First-principles data

Task: estimate the ωB97X-D3(BJ) result for gaseous Hf(NiPr2)(OMe)3 (name: (diisopropylamido)trimethoxohafnium).
Answer: Hf–N interatomic distance 2.060 Å, shortest center-to-ligand Hf-O distance 1.928 Å, maximum centre-to-ligand Hf–O distance 1.939 Å, min ∠N-Hf-O 106 degrees, largest ∠N–Hf–O 112 degrees and smallest O–Hf–O bond angle 109 degrees

Task: estimate the B3LYP-D4/C-PCM result for the second transition state in the aqueous cleavage of the Hf-N bond of HfF3-NH2 (a cluster model of the oxidised surface of a nitride of Hf) by HF2⁻ (3 further explicit waters, etchant at 1 mol/L, a path on which the metal first binds the new group; at this point: Hf-F forms).
Answer: Hf–N(leaving group) distance 2.359 Å, magnitude of the imaginary frequency ν‡ 140 cm⁻¹, hafnium–fluorine separation along the forming bond 2.872 Å and ∠(forming bond, bond to LG) 64 degrees

Task: estimate the ωB97X-D3(BJ) result for the gas-phase protolysis Hf(N(CH3)2)3Cp + HCl → Hf(N(CH3)2)2CpCl + HN(CH3)2.
Answer: reacting Hf-N bond length in reactant 1 2.05 Å, Mayer bond order of the first reactant's reacting hafnium–nitrogen bond 1.04, Hirshfeld stockholder charge of the first reactant's hafnium atom 0.63 e, second reactant's reacting H–Cl bond length 1.28 Å and Mayer bond order of the reacting H-Cl bond in the second reactant 0.99

Task: estimate the ωB97X-D3(BJ) result for the gas-phase protolysis HfI4 + (CH3)3CNH2 → Hf((CH3)3CNH)I3 + HI.
Answer: Hf–N internuclear separation for the new bond in the first-listed product 1.98 Å, MBO(Hf–N) for the new bond in the first product 1.26, Hirshfeld charge of Hf in the first product 0.49 e, interatomic distance R(H-I) of the newly created bond in the second product 1.61 Å and Mayer bond order of the new H-I bond in the second product 0.99